Calculated properties

We ran r2SCAN+rVV10 with HSE06 band edges on Cr<sub>3</sub>C<sub>2</sub>(001) (Pnma) deposited on AlInN<sub>2</sub>(100) (Pmc2<sub>1</sub>) [wurtzite (11-20)] (remark: this method failed a lab check: a barrier's change between two metals on one substrate) and found that its n-type Schottky barrier height is 0.40 eV and its p-type Schottky barrier height is 2.12 eV.
When LaZn<sub>5</sub>(10-10) (P6/mmm) on AlInP<sub>2</sub>(112) (P-4m2) [zincblende (110)] is calculated with r2SCAN+rVV10 (remark: this method failed a lab check: work of separation), the ideal work of separation is 2.04 J m-2.
When Au(001) deposited on Sr-terminated orthorhombic perovskite-structured SrZrO<sub>3</sub>(101) is calculated with r2SCAN+rVV10, the interface distance d<sub>int</sub> is 2.60 Å.
We ran r2SCAN+rVV10 on YPt<sub>3</sub>(111) (Pm-3m) on Bi<sub>2</sub>Te<sub>2</sub>Se(0001) (R-3m) (remark: this method failed a lab check: work of separation) and found that its ideal work of separation is 1.21 J m-2.
When Pt on Ta2O5 is measured, the Schottky barrier for electrons is 0.7 eV (film, in Pt/Ta2O5/HfO2-x/Ti memristor stack). We ran r2SCAN+rVV10 with HSE06 band edges on Pt(001) deposited on B-type pentoxide-structured Ta<sub>2</sub>O<sub>5</sub>(110) and found that its n-type Schottky barrier height is 2.28 eV.
We ran r2SCAN+rVV10 on P4/nmm BiOF(001) on P21/m HfSe3(001) and found that its ideal work of separation is 0.35 J m-2, its minimum interfacial distance is 3.34 Å and its interface dipole is 0.29 eV.
When TcP<sub>3</sub>(100) (Pnma) on AlAs(111)A (F-43m) is calculated with r2SCAN+rVV10, the ideal work of separation is 1.16 J m-2, the minimum interfacial distance is 2.25 Å and the interface dipole is -0.15 eV.
We ran r2SCAN meta-GGA on Cr<sub>3</sub>Ge on InAlAs<sub>2</sub>(001) and found that its interface energy per unit area is 1.72 J m-2.